Calculated properties

Calculations on Si on the N site (SiN) in indium nitride (1 in every 18 substituted) with PBEsol+D3 (remark: doubtful: the moment doesn't fit the electron count, so bands are partly filled on this k-mesh) yield a net spin moment of the cell of 0.701 μB and a largest spin moment on one atom of 0.202 μB.